formula	system	functional	Bader charge of the adsorbate, summed over its original atoms [e]	work function shift upon adsorption [eV]
GeH4 adsorption complex on clean Ru(0001)	coverage 0.99 per nm², reacted: split into GeH (on Ru) and 3 × H (on Ru), 3 Ge-H bonds opened	r2SCAN+rVV10	-0.59	-0.24